First-principles data

Within LAK on r2SCAN geometries, an O atom (bonded to 1 In and 3 Zn; 3.43 Å from the defect) at interstitial H (charge +1; as a hydroxyl; nearest metals Zn at 2.4 Å, Zn at 2.5 Å, In at 2.5 Å, Zn at 2.5 Å and Ga at 2.6 Å) in amorphous 5:1:6 indium-gallium-zinc oxide (remark: such values missed their lab check; a learned potential made the glass) is found to have a quadrupole coupling C_Q of ¹⁷O of 1.69 MHz.
Within DD-r2SCAN, the divacancy in diamond cubic Si in #227 (ground-state configuration in each charge state) (remark: the spin is unsure) is found to have a relaxation volume (charge -1, Fermi level at the valence band top) of -25.2 Å³, a relaxation volume (charge -1, Fermi level at the conduction band bottom) of -22.5 Å³, a slope of the formation energy with tensile biaxial strain in the (001) plane (charge -1, Fermi level at the valence band top, minimum over orientations) of 150 meV/%, a slope of the formation energy with tensile biaxial strain in the (001) plane (charge -1, Fermi level at the valence band top, maximum over orientations) of 291 meV/%, a slope of the formation energy with tensile strain under uniaxial stress along [110] (charge -1, Fermi level at the valence band top, minimum over orientations) of 36 meV/% and a slope of the formation energy with tensile strain under uniaxial stress along [110] (charge -1, Fermi level at the valence band top, maximum over orientations) of 237 meV/%.
Within PBE0-D3(BJ)//ωB97X-D3(BJ), the TiCl(NH₂)₂ + Cl⁺ + 2e⁻ channel in the electron ionization of gas-phase TiCl₂(NH₂)₂ (remark: not checked against measurements) is found to have a thermochemical threshold energy at 0 K of 17.17 eV.
Within HSE06 ΔSCF on r2SCAN+rVV10 geometries, a surface O atom (bonded to 2 Al, and to B of the adsorbate; 0.4 Å above the adsorbate-free surface's top heavy atom) beside intact adsorbed BCl3 on pristine α-Al₂O₃(0001) (adsorbed at a surface density of 0.73 × 10¹⁴ per cm²) (remark: its lab check passed, but had no case like this; at best metastable, as a reacted form is lower; a bond of the surface opens) is found to have a core-level O 1s binding energy (from the vacuum level of the adsorbate-free surface, calibrated to one measured line) of 537.45 eV and a core-level O 1s binding-energy shift (relative to the substrate's own line) of 2.22 eV.